SrCr₄Se₈ [R3̄m, no. 166] / r2SCAN+rVV10 / modulus of rigidity 19.4 GPa / E-modulus 49.9 GPa / Poisson ratio 0.29 / ρ 4.79 g cm⁻³ / bulk modulus 35.8 GPa / universal elastic anisotropy index 1.7
Sc3Ir3Ge2B [P-62m] / r2SCAN meta-GGA / reflectivity for light of wavelength 450 nm 40 % / reflectivity for light of wavelength 550 nm 51 % / reflectivity for light of wavelength 633 nm 56 % / reflectivity for light of wavelength 650 nm 58 %
BaCaCr₂O₈ [P3̄m1, no. 164] / r2SCAN meta-GGA / electron density-of-states effective mass 8.5 m_e / effective density of states at the conduction band edge at 300 K 6.2e+20 cm^-3 / energy distance from the lowest conduction band to the next 0.00 eV / hole effective mass 2.6 m_e / effective hole mass for density of states calculations 4.4 m_e / NV (300 K) 2.3e+20 cm^-3
LiPbNp2O8 [C2/m] / HSE06 hybrid DFT / computed bandgap 0.00 eV
ZrAuZn [P-62m] / r2SCAN meta-GGA / N_4d(EF) of Zr in states/(eV·Zr atom) 0.71 / N_5d(EF) of Au in states/(eV·Au atom) 0.070 / N_3d(EF) of Zn in states/(eV·Zn atom) 0.006
Tl₂ZrTe₃ [P2₁/m, no. 11] / r2SCAN+rVV10 / per-atom electron population of the occupied Tl(6s) states 1.9 / normalized first moment of the occupied Tl 6s projected density of states about the VBM -5.39 eV / per-atom electron population of the occupied Tl(6p) states 1.1 / per-atom electron population of the occupied Zr(4d) states 2.8 / normalized first moment of the occupied Zr 4d projected density of states about the VBM -2.94 eV / per-atom electron population of the occupied Te(5s) states 1.7
VNiGa2 [P4/mmm] / r2SCAN meta-GGA / atomic volume 13.0 Å³ per atom
C18H42B20 [P-1] / r2SCAN+rVV10 / effective electron mass at 9° to the [011] direction 5.4 m_e / effective electron mass at 21° to the [11̄1] direction 47 m_e / effective mass of electrons at an angle of 21° to the normal of the (100) plane 47 m_e
FrLa₂F₇ [Cmmm, no. 65] / r2SCAN meta-GGA / r²SCAN bandgap excluding SOC 6.88 eV
HfTa5 [Cmmm] / r2SCAN meta-GGA / 44 component of the elastic stiffness tensor in Voigt notation 78.7 GPa / 55 component of the elastic stiffness tensor in Voigt notation 67.6 GPa / 66 component of the elastic stiffness tensor in Voigt notation 45.6 GPa
Fe₅Al₂SiB₂ [Pm, no. 6] / r2SCAN meta-GGA / plasma frequency ωp 1.45 eV / rms band velocity at the Fermi level 1.61 ×10⁵ m/s / ρλ 40.9 ×10⁻¹⁶ Ω m² / ωp,min 1.12 eV / largest principal plasma frequency 1.92 eV / ρλ product along the best axis 25.4 ×10⁻¹⁶ Ω m²
NaTl₄Br₅ [Immm, no. 71] / r2SCAN + spin-orbit coupling / VB spin splitting 0.00 meV / spin-splitting coefficient αVB 0.00 eV Å / conduction-band spin splitting 0.00 meV / spin-splitting parameter α of the conduction band 0.00 eV Å